According to DFT-PBEsol, Mn3Co5Ni2 (P4/mmm) (remark: not the ground state) has a lattice constant a of 2.433 Å, a lattice constant c of 17.46 Å, a density of 9.264 g/cm³, a mean distance to the nearest neighbour of 2.418 Å and a shortest distance between two atoms of 2.395 Å.
According to r²SCAN+rVV10, I substituting for Te (next to 1 Nb and 2 W) in NbW2MoTe8 (Pmm2) (1 in 16) has a lattice constant a of 3.583 Å, a lattice constant b of 14.16 Å, a lattice constant c of 6.196 Å, a mean distance from the doped site to its 3 nearest neighbours of 2.791 Å and a change in volume per atom of 0.243 %.
According to DFT-r2SCAN, the point defect Mg(Ge) in D019 Mn3Ge (site fraction 1/6) has a lattice constant a of 5.422 Å, a lattice constant c of 4.365 Å, a mean distance from the doped site to its 12 nearest neighbours of 2.749 Å and a change in volume per atom of -1.112 %.
According to DFT-r2SCAN, Sr2CaO3 (Fddd) has a lattice constant a of 7.149 Å, a lattice constant b of 10.11 Å and a lattice constant c of 21.43 Å.
According to DFT-r2SCAN, AgRhF5 (C2/c) has a lattice constant a of 7.642 Å, a lattice constant b of 7.729 Å and a lattice constant c of 7.382 Å.
At the rev-vdW-DF2 level, diarsenic trisulfide (As2S3) (C2) (remark: doubtful) shows a lattice constant a of 11.35 Å, a lattice constant b of 4.255 Å and a lattice constant c of 5.396 Å.
At the DFT-PBEsol level, a (11-20) thin film of radium oxide (RaO) (film thickness ~12 Å) shows a lattice constant a of 6.715 Å, a lattice constant b of 6.725 Å, a mean distance to the nearest neighbour of 2.621 Å and a height between the outermost atoms of 9.980 Å.
According to DFT-r2SCAN, Mg4Ag3 (I4/mmm) has a lattice constant a of 3.333 Å, a lattice constant c of 23.45 Å, a density of 5.363 g/cm³, a mean distance to the nearest neighbour of 2.844 Å and a shortest distance between two atoms of 2.828 Å.
At the DFT-r2SCAN level, the point defect Cl(C) in CV2 (P-3m1) (site fraction 1/9) shows a lattice constant a of 2.919 Å, a lattice constant c of 4.512 Å, a mean distance from the doped site to its 6 nearest neighbours of 2.189 Å and a change in volume per atom of 3.180 %.
According to DFT-r2SCAN, BaMgCu2 (R-3m) has a lattice constant a of 4.540 Å, a lattice constant c of 16.70 Å, a density of 4.824 g/cm³, a mean distance to the nearest neighbour of 2.763 Å and a shortest distance between two atoms of 2.643 Å.
According to DFT-r2SCAN, Al4P3As (Pmm2) has a lattice constant a of 3.908 Å, a lattice constant b of 7.818 Å and a lattice constant c of 5.527 Å.
According to DFT-PBEsol, Ba2Ga3Sn5 (C222) has a lattice constant a of 7.310 Å, a lattice constant b of 7.347 Å and a lattice constant c of 10.40 Å.
At the DFT-PBEsol level, the point defect Pd(Pt) (6-fold site) in PuPt5 (F-43m) (site fraction 1/20) (remark: not the ground state) shows a lattice constant a of 7.412 Å, a mean distance from the doped site to its 6 nearest neighbours of 2.620 Å and a change in volume per atom of -0.161 %.
At the DFT-r2SCAN level, the point defect Ag(Cd) (site 2 of 2) in Cd3Hg2Se5 (Cm) (site fraction 1/9) shows a lattice constant a of 7.518 Å, a lattice constant b of 21.70 Å, a lattice constant c of 4.334 Å, a mean distance from the doped site to its 4 nearest neighbours of 2.610 Å and a change in volume per atom of -0.757 %.
At the DFT-PBEsol level, SrMg2Sn2 (Cmme) shows a lattice constant a of 6.679 Å, a lattice constant b of 6.741 Å and a lattice constant c of 12.14 Å.
At the DFT-r2SCAN level, Nb2CN (Cmc21) shows a lattice constant a of 5.725 Å, a lattice constant b of 6.004 Å and a lattice constant c of 5.205 Å.
At the DFT-r2SCAN level, In substituting for Mg (site 1 of 3) in Mg5YAg6 (P2/m) (10% In) shows a lattice constant a of 4.822 Å, a lattice constant b of 6.669 Å, a lattice constant c of 7.590 Å, a mean distance from the doped site to its 14 nearest neighbours of 3.123 Å and a change in volume per atom of 0.357 %.
At the DFT-r2SCAN level, CrRu3Al2 (Cmmm) shows a lattice constant a of 4.183 Å, a lattice constant b of 12.56 Å, a lattice constant c of 5.995 Å, a density of 8.630 g/cm³, a mean distance to the nearest neighbour of 2.559 Å and a mean distance from Cr to its 8 nearest neighbours of 2.561 Å.
At the DFT-PBEsol level, a (001) thin film of Rh2Ni3 (t_film ≈ 13 Å, surface ∥ parent {110}_cubic) shows a lattice constant a of 2.594 Å, a lattice constant b of 3.524 Å, a mean distance to the nearest neighbour of 2.485 Å and a height between the outermost atoms of 11.34 Å.
At the DFT-r2SCAN level, Mg2AgInS4 (I-42m) shows a lattice constant a of 5.798 Å and a lattice constant c of 11.24 Å.
At the r²SCAN+rVV10 level, the point defect Cr(Sn) (site 1 of 2) in TiSn3S8 (C2/m) (site fraction 1/6) shows a lattice constant a of 23.69 Å, a lattice constant b of 3.591 Å, a lattice constant c of 6.242 Å, a mean distance from the doped site to its 6 nearest neighbours of 2.434 Å and a change in volume per atom of -4.014 %.
At the DFT-PBEsol level, Ni substituting for Cu (site 3 of 4) in Ag2Cu4Al (R3m) (25% Ni) shows a lattice constant a of 2.708 Å, a lattice constant c of 44.22 Å, a mean distance from the doped site to its 12 nearest neighbours of 2.637 Å and a change in volume per atom of -1.475 %.
At the DFT-r2SCAN level, the point defect Pb(Tl) in Tl2ZrBr6 (C2/m) (site fraction 1/8) shows a lattice constant a of 12.97 Å, a lattice constant b of 7.485 Å, a lattice constant c of 7.700 Å, a mean distance from the doped site to its 5 nearest neighbours of 3.105 Å and a change in volume per atom of 0.139 %.
At the DFT-r2SCAN level, In2Ga3Al3Sb8 (P1) shows a lattice constant a of 4.406 Å, a lattice constant b of 7.646 Å and a lattice constant c of 15.18 Å.
At the DFT-r2SCAN level, Cr substituting for V in BaVS2O8 (R-3) (1 in 4) shows a lattice constant a of 4.923 Å, a lattice constant c of 22.17 Å, a mean distance from the doped site to its 6 nearest neighbours of 2.161 Å and a change in volume per atom of 0.370 %.
According to DFT-PBEsol, a (100) thin film of YIr2P2 (~8 Å thick, indexed on the ordered crystal's axes) has a lattice constant a of 4.076 Å, a lattice constant b of 9.492 Å, a mean distance to the nearest neighbour of 2.447 Å and a height between the outermost atoms of 6.610 Å.
According to DFT-r2SCAN, the point defect Cu(Mg) (next to 1 Mg, 3 Ru and 12 Zn) in Mg3RuZn8 (P3m1) (site fraction 1/9) has a lattice constant a of 5.036 Å, a lattice constant c of 8.087 Å, a mean distance from the doped site to its 16 nearest neighbours of 2.917 Å and a change in volume per atom of -1.035 %.
According to DFT-r2SCAN, tetragonal dichromium boride has a lattice constant a of 5.105 Å, a lattice constant c of 4.239 Å, a density of 6.904 g/cm³, a mean distance to the nearest neighbour of 2.160 Å and a mean distance from B to its 10 nearest neighbours of 2.168 Å. As measured, it has a = 5.18, c = 4.31 Å (Fe2B type) and a density of 6.53 g/cm³ (CuAl2 type, theoretical (X-ray) density).
At the DFT-PBEsol level, the point defect Mg(Al) in normal spinel nickel(II) aluminate (site fraction 1/8) shows a lattice constant a of 8.093 Å, a mean distance from the doped site to its 6 nearest neighbours of 2.042 Å and a change in volume per atom of 0.889 %.
According to r²SCAN+D3(BJ), the point defect I(Cl) in N5S5Cl (C2/c) (site fraction 1/4) has a lattice constant a of 8.008 Å, a lattice constant b of 14.25 Å, a lattice constant c of 7.475 Å, a mean distance from the doped site to its 16 nearest neighbours of 3.611 Å and a change in volume per atom of 5.059 %.
At the DFT-r2SCAN level, the point defect Ag(Cu) in Cu2ZnGeTe4 (I-42m) (site fraction 1/8) shows a lattice constant a of 6.056 Å, a lattice constant c of 12.05 Å, a mean distance from the doped site to its 4 nearest neighbours of 2.721 Å and a change in volume per atom of 1.497 %.
At the DFT-r2SCAN level, Ti3FeAl3Si2 (P-62m) shows a lattice constant a of 6.391 Å and a lattice constant c of 3.725 Å.